DFT results

crystal, space group, case, experiment, theory, remark, formation energy per atom [eV per atom]
LaLuAl₂O₆, "I4̄2m, #121", -, -, DFT (PBEsol), -, -3.34
Ti₂ZrTaSi₄, "Pm, #6", -, -, PET-OMat-S (machine-learned potential), -, -0.73
Si₂CGe, "P3m1, #156", -, -, rev-vdW-DF2, -, 0.18
PdNi3Si4, Pm, -, -, SevenNet-l3i5 (machine-learned potential), -, -0.51
AsSbSeTe₂, "Imm2, #44", -, -, DFT (PBE), -, 0.04
CaZnGeSb₂, "P6̄m2, #187", -, -, r2SCAN+rVV10, -, -0.29
HfZr₃S₈, "C2/c, #15", -, -, PBE+rVV10L, doubtful: it includes the strain energy of another functional's geometry, -1.50
CdHgSTe, "Pmm2, #25", -, -, DFT (PBE), -, -0.34
V4Ir7Si6, Im-3m, -, -, DFT (PBE), -, -0.53
Cu3Au-type TaIr₃, -, -, -, DFT (PBEsol), -, -0.69
LaFe₃B₄O₁₂, "R32, #155", -, -, DFT (PBEsol), not the ground state, -2.15
Li₅HfNAs₂, "P4/mmm, #123", -, -, DFT (PBEsol), -, -0.80
NaScHf2O6, Pmm2, -, -, DFT (PBEsol), -, -3.18
MoWO₅, "I4mm, #107", -, -, PW91, -, -1.99
Co₄Zr₄Si₇, "I4/mmm, #139", -, -, DFT (PBE), -, -0.83
Cd₂Zn₂Se₃Te, "Pmm2, #25", -, -, revPBE, doubtful: it includes the strain energy of another functional's geometry, -0.59
CO2, P6422, -, -, DFT (PBE), -, -0.52
GaAlB₂N₄, "P1, #1", "P1 ordering, 54% unlike pairs", -, DFT (PBEsol), -, -0.93
scandia, "Pna2₁, #33", -, "Sc2O3 (C-type (bcc), Ia-3): formation enthalpy = -1909 kJ/mol (298.15 K)", r2SCAN+rVV10, -, -3.83
27R-SiC, R3m, -, "SiC (β, cubic, F-43m): formation enthalpy = -65.3 kJ/mol (298 K)", PET-OMAD-S (machine-learned potential), -, -0.27
Pt₃Ga₇, "Im3̄m, #229", -, -, DFT (LDA), -, -0.54
AlB2-type titanium diboride, -, -, formation enthalpy = -70 kcal/mol (hexagonal), PET-OMAD-S (machine-learned potential), -, -1.13
TaSF₂, "P4/mmm, #123", -, -, DFT (PBEsol), -, -2.01
Ag2S, Cmce, -, "Ag2S (alpha orthorhombic, P21/c): formation enthalpy = -32.59 kJ/mol, or -0.1126 eV/atom", TPSS, doubtful: it includes the strain energy of another functional's geometry, 0.06